Calculated properties

| formula | theory | remark | reaction energy for separately adsorbed reactants and products [eV] |
|---|---|---|---|
| the reaction CH2N* → CH2* + N* on Mo(111) | rev-vdW-DF2 | not checked against measurements | -0.48 |